Calculated properties

We ran HSE06-D3(BJ)//r²SCAN+rVV10 on the etch step *HfF2 + HF(g) → *HfF2-F + H (on 1 O), where F is shared with Hf (HF splitting its H-F bond; once the site has reacted with 2 HF) on m-HfO₂(001), clean surface (1.06 nm² cell) (remark: not checked against measurements; other bonds change too; the surface is metastable, as it has a lower form) and found that its energy of the same dissociation (from the separated reactants to its lowest product found, which may be bonded otherwise than in the equation) is -1.47 eV.
When the etch step *AlBr + HBr(g) → *AlBr-Br + H (on 1 Br) (HBr splitting its H-Br bond; once the site has reacted with 1 HBr) on bare amorphous Al2O3 (at a site with one Al that starts bonded to O at 1.71, O at 1.79, O at 1.82 and Br at 2.27 Å, 1.11 nm² cell) is calculated with r²SCAN+rVV10 (remark: not checked against measurements; one patch of a glass that a learned potential made; other bonds change too), the energy of the same dissociation (from the separated reactants to its lowest product found, which may be bonded otherwise than in the equation) is -0.33 eV.